First-principles data

Si(OH)3(NH2) + H2O → NH3 + Si(OH)4 (in water), undissociated molecules at 1 mol/L in pure water, no explicit solvent
functional: ωB97M-V/SMD//B3LYP-D4
remark: checked against only a few measurements
Gibbs energy of reaction at 25 °C: -44.4 kJ/mol
electronic energy of reaction: -36.4 kJ/mol

the aqueous reaction SiH2(NH2)(NHSiH3) + H3PO4 → P(O)(OH)2(OSiH2NH2) + SiH3(NH2), undissociated molecules at 1 mol/L in pure water, no explicit solvent
functional: LC-ωPBE-D3(BJ)/SMD//B3LYP-D4
remark: checked against only a few measurements
Gibbs energy of reaction at 25 °C: -44.6 kJ/mol

reaction NH3 + Si(NH2)3(N(SiH3)2) → Si(NH2)4 + SiH3(NHSiH3) in aqueous solution, undissociated molecules at 1 mol/L in pure water, no explicit solvent
functional: LC-ωPBE-D3(BJ)/SMD//B3LYP-D4
remark: checked against only a few measurements
Gibbs energy of reaction at 25 °C: 15.4 kJ/mol

the aqueous reaction HCl + InCl2(NH2)(H2O) → NH3 + InCl3(H2O), undissociated molecules at 1 mol/L in pure water, no explicit solvent
functional: r²SCAN-D4/SMD//B3LYP-D4
remark: checked against only a few measurements
Gibbs energy of reaction at 25 °C: -36.3 kJ/mol

reaction HCl + Sn(OH)3(OSi(OH)3) → Si(OH)4 + SnCl(OH)3 in aqueous solution, undissociated molecules at 1 mol/L in pure water, no explicit solvent
functional: ωB97M-V/C-PCM//B3LYP-D4
remark: checked against only a few measurements
Gibbs energy of reaction at 25 °C: -55.4 kJ/mol

HF + SiF2(NHSiH3)2 → SiF3(NHSiH3) + SiH3(NH2) (in water), undissociated molecules at 1 mol/L in pure water, no explicit solvent
functional: r²SCAN-D4/SMD//B3LYP-D4
remark: checked against only a few measurements; the continuum hydrates HF too weakly
Gibbs energy of reaction at 25 °C: -60.8 kJ/mol

the aqueous reaction H3PO4 + Sn(OH)2(CH3)(OSn(OH)2(CH3)) → Sn(OH)3(CH3) + Sn(OH)2(CH3)(OP(O)(OH)2), undissociated molecules at 1 mol/L in pure water, no explicit solvent
functional: LC-ωPBE-D3(BJ)/SMD//B3LYP-D4
remark: checked against only a few measurements
Gibbs energy of reaction at 25 °C: -30.4 kJ/mol

SiF(SiH3)3 + H2O2 → SiF(SiH3)2(OSiH3) + H2O (in water), undissociated molecules at 1 mol/L in pure water, no explicit solvent
functional: ωB97M-V/C-PCM//B3LYP-D4
remark: checked against only a few measurements
Gibbs energy of reaction at 25 °C: -520.0 kJ/mol

HF + Si(OH)2(NH2)(OSiH3) → SiF(OH)2(NH2) + SiH3(OH) (in water), undissociated molecules at 1 mol/L in pure water, no explicit solvent
functional: PBE0-D3(BJ)/SMD//B3LYP-D4
remark: checked against only a few measurements; the continuum hydrates HF too weakly
Gibbs energy of reaction at 25 °C: -31.2 kJ/mol

the aqueous reaction Si(CH3)(OSiH3)3 + NH2OH → Si(CH3)(ONH2)(OSiH3)2 + SiH3(OH), undissociated molecules at 1 mol/L in pure water, no explicit solvent
functional: PBE0-D3(BJ)/SMD//B3LYP-D4
remark: checked against only a few measurements
Gibbs energy of reaction at 25 °C: 19.7 kJ/mol

Cl2 + In(OH)2(PH2)(H2O) → PH2Cl + InCl(OH)2(H2O) (in water), undissociated molecules at 1 mol/L in pure water, no explicit solvent
functional: r²SCAN-D4/SMD//B3LYP-D4
remark: checked against only a few measurements
Gibbs energy of reaction at 25 °C: -250.7 kJ/mol

the aqueous reaction CH3C(O)OOH + GeF(GeH3)3 → CH3COOH + GeF(GeH3)2(OGeH3), undissociated molecules at 1 mol/L in pure water, no explicit solvent
functional: DLPNO-CCSD(T)/CBS//B3LYP-D4 plus ωB97M-V/SMD solvation
remark: checked against only a few measurements
Gibbs energy of reaction at 25 °C: -372.5 kJ/mol

the aqueous reaction HCl + GaCl2(PH2)(H2O) → PH3 + GaCl3(H2O), undissociated molecules at 1 mol/L in pure water, no explicit solvent
functional: LC-ωPBE-D3(BJ)/SMD//B3LYP-D4
remark: checked against only a few measurements
Gibbs energy of reaction at 25 °C: -67.6 kJ/mol

reaction HCl + Ge(OH)3(OGeF(OH)2) → GeFCl(OH)2 + Ge(OH)4 in aqueous solution, undissociated molecules at 1 mol/L in pure water, no explicit solvent
functional: PBE0-D3(BJ)/SMD//B3LYP-D4
remark: checked against only a few measurements
Gibbs energy of reaction at 25 °C: -33.9 kJ/mol

the aqueous reaction NH3 + Al(OH)2(NHAl(OH)2(H2O))(H2O) → Al(OH)2(NH2)(H2O) + Al(OH)2(NH2)(H2O), undissociated molecules at 1 mol/L in pure water, no explicit solvent
functional: r²SCAN-D4/SMD//B3LYP-D4
remark: checked against only a few measurements
Gibbs energy of reaction at 25 °C: -57.5 kJ/mol

H2O + Si(OH)2(NHSiH3)2 → SiH3(NH2) + Si(OH)3(NHSiH3) (in water), undissociated molecules at 1 mol/L in pure water, no explicit solvent
functional: ωB97M-V/SMD//B3LYP-D4
remark: checked against only a few measurements
Gibbs energy of reaction at 25 °C: -35.9 kJ/mol
electronic energy of reaction: -22.2 kJ/mol